First-principles data

Crystal	Space group	Case	Theory	Remark	Result
FeB-type TiSi	Pnma	-	r2SCAN+SOC	not checked against measurements	product ρλ of resistivity and mean free path (constant mean free path, along a) 32.5 ×10⁻¹⁶ Ω m²; product ρλ of resistivity and mean free path (constant mean free path, along b) 29.9 ×10⁻¹⁶ Ω m²; product ρλ of resistivity and mean free path (constant mean free path, along c) 32.2 ×10⁻¹⁶ Ω m²; product ρλ of resistivity and mean free path (constant mean free path, averaged over directions) 31.5 ×10⁻¹⁶ Ω m²
strontium copper germanide SrCu2Ge2	I4/mmm	r2SCAN-relaxed structure	r2SCAN+SOC	-	product ρλ of resistivity and mean free path (constant mean free path, along a) 14.8 ×10⁻¹⁶ Ω m²; product ρλ of resistivity and mean free path (constant mean free path, along c) 10.5 ×10⁻¹⁶ Ω m²; product ρλ of resistivity and mean free path (constant mean free path, from the conductivity's mean over directions) 13.0 ×10⁻¹⁶ Ω m²
rhodium silicide Rh2Si	Pnma	-	r2SCAN+SOC	not checked against measurements	product ρλ of resistivity and mean free path (constant mean free path, along a) 16.4 ×10⁻¹⁶ Ω m²; product ρλ of resistivity and mean free path (constant mean free path, along b) 16.4 ×10⁻¹⁶ Ω m²; product ρλ of resistivity and mean free path (constant mean free path, along c) 12.5 ×10⁻¹⁶ Ω m²; product ρλ of resistivity and mean free path (constant mean free path, averaged over directions) 14.9 ×10⁻¹⁶ Ω m²
LiCaSn	P-6m2	r2SCAN structure	HSE06 hybrid DFT	-	product ρλ of resistivity and mean free path (constant mean free path, along a) 31.4 ×10⁻¹⁶ Ω m²; product ρλ of resistivity and mean free path (constant mean free path, along c) 45.2 ×10⁻¹⁶ Ω m²; product ρλ of resistivity and mean free path (constant mean free path, from the conductivity's mean over directions) 34.9 ×10⁻¹⁶ Ω m²
BaMg4Ge3	P4/mmm	r2SCAN structure	r2SCAN meta-GGA	its Fermi surface is small, so slight doping could change this greatly	product ρλ of resistivity and mean free path (constant mean free path, along a) 165 ×10⁻¹⁶ Ω m²; product ρλ of resistivity and mean free path (constant mean free path, along c) 195 ×10⁻¹⁶ Ω m²; product ρλ of resistivity and mean free path (constant mean free path, from the conductivity's mean over directions) 174 ×10⁻¹⁶ Ω m²
lutetium aluminum silicide Lu2AlSi2	Immm	crystal structure from r²SCAN, cell edges a, b, c in order of increasing length	r2SCAN meta-GGA	-	product ρλ of resistivity and mean free path (constant mean free path, along a) 17.3 ×10⁻¹⁶ Ω m²; product ρλ of resistivity and mean free path (constant mean free path, along b) 9.51 ×10⁻¹⁶ Ω m²; product ρλ of resistivity and mean free path (constant mean free path, along c) 25.7 ×10⁻¹⁶ Ω m²; product ρλ of resistivity and mean free path (constant mean free path, from the conductivity's mean over directions) 14.9 ×10⁻¹⁶ Ω m²
NiAs-type NiBi	P63/mmc	r2SCAN structure	r2SCAN meta-GGA	-	product ρλ of resistivity and mean free path (constant mean free path, along a) 8.44 ×10⁻¹⁶ Ω m²; product ρλ of resistivity and mean free path (constant mean free path, along c) 10.6 ×10⁻¹⁶ Ω m²; product ρλ of resistivity and mean free path (constant mean free path, from the conductivity's mean over directions) 9.05 ×10⁻¹⁶ Ω m²
iridium silicide Ir3Si	I4/mcm	r2SCAN-relaxed structure	r2SCAN meta-GGA	-	product ρλ of resistivity and mean free path (constant mean free path, along a) 19.1 ×10⁻¹⁶ Ω m²; product ρλ of resistivity and mean free path (constant mean free path, along c) 18.4 ×10⁻¹⁶ Ω m²; product ρλ of resistivity and mean free path (constant mean free path, from the conductivity's mean over directions) 18.8 ×10⁻¹⁶ Ω m²
niobium telluride Nb5Te4	I4/m	r2SCAN-relaxed structure	r2SCAN meta-GGA	-	product ρλ of resistivity and mean free path (constant mean free path, along a) 30.3 ×10⁻¹⁶ Ω m²; product ρλ of resistivity and mean free path (constant mean free path, along c) 16.5 ×10⁻¹⁶ Ω m²; product ρλ of resistivity and mean free path (constant mean free path, from the conductivity's mean over directions) 23.7 ×10⁻¹⁶ Ω m²
YOsB4	Pbam	r2SCAN structure, axes c < a < b	HSE06 hybrid DFT	-	product ρλ of resistivity and mean free path (constant mean free path, along a) 29.0 ×10⁻¹⁶ Ω m²; product ρλ of resistivity and mean free path (constant mean free path, along b) 35.1 ×10⁻¹⁶ Ω m²; product ρλ of resistivity and mean free path (constant mean free path, along c) 39.7 ×10⁻¹⁶ Ω m²; product ρλ of resistivity and mean free path (constant mean free path, from the conductivity's mean over directions) 34.0 ×10⁻¹⁶ Ω m²
Mo-Al compound MoAl5	P6322	r2SCAN-relaxed structure	r2SCAN meta-GGA	-	product ρλ of resistivity and mean free path (constant mean free path, along a) 24.0 ×10⁻¹⁶ Ω m²; product ρλ of resistivity and mean free path (constant mean free path, along c) 28.9 ×10⁻¹⁶ Ω m²; product ρλ of resistivity and mean free path (constant mean free path, from the conductivity's mean over directions) 25.4 ×10⁻¹⁶ Ω m²
Mg-Au compound Mg2Au	Pnma	geometry optimized at the r²SCAN level, axis convention b < a < c	LAK	-	product ρλ of resistivity and mean free path (constant mean free path, along a) 12.1 ×10⁻¹⁶ Ω m²; product ρλ of resistivity and mean free path (constant mean free path, along b) 10.1 ×10⁻¹⁶ Ω m²; product ρλ of resistivity and mean free path (constant mean free path, along c) 10.3 ×10⁻¹⁶ Ω m²; product ρλ of resistivity and mean free path (constant mean free path, from the conductivity's mean over directions) 10.8 ×10⁻¹⁶ Ω m²